First-principles data

tetragonal Zn3AgPt2 [P4/mmm, tetragonal] by DFT-r2SCAN => Pt 5d partial density of states at the Fermi level per eV per Pt atom 0.19, Ag 4d partial density of states at the Fermi level per eV per Ag atom 0.043, Zn 3d partial density of states at the Fermi level per eV per Zn atom 0.007
trigonal Ga2Ti4CO [P-3m1, trigonal] by DFT-r2SCAN => unscreened intraband plasma energy 2.71 eV, minimum Drude plasma frequency over polarization directions 1.49 eV, lowest plasmon excitation energy 15.84 eV, −ε′/ε″ (633 nm) 0.07, solar absorptance of an opaque sample 44 %, fraction of daylight transmitted by a 10-nm-thick film 25 %
tetragonal AgCs3F5 [P4/mbm, tetragonal] by DFT-r2SCAN => ΘCW 0.47 K
La5Al [C2/m] by DFT-r2SCAN => heat of formation -0.12 eV/atom
orthorhombic CoSBr [Pmmn, orthorhombic] by r2SCAN+rVV10 => me* 0.70 m_e
monoclinic Rb2MnH3P2O8F2 [P21, monoclinic] by r2SCAN+U => average manganese spin moment with its induced spin polarisation included 4 Bohr magnetons
orthorhombic Ru2NiNb3 [Cmmm, orthorhombic] by DFT-r2SCAN => position of the reflectivity dip 490 nm, R at the reflectance dip 56 %
Ta2NiSi [Amm2] by DFT-r2SCAN => Ta 5d partial density of states at the Fermi level per eV per Ta atom 0.85, Ni 3d partial density of states at the Fermi level per eV per Ni atom 0.65, Si 3p partial density of states at the Fermi level per eV per Si atom 0.15